Calculated properties

| Compound | Method | Interfacial energy [J/m²] |
|---|---|---|
| Co2Si/BeTe(110) | DFT (r2SCAN) | 1.73 |
| TaSi2/InGaAs2(001) | DFT (r2SCAN) | 1.44 |
| Mo/Ga2AsSb(110) | DFT (r2SCAN) | 1.33 |
| Sc3Si5 on CdSe(000-1) | DFT (r2SCAN) | -0.508 |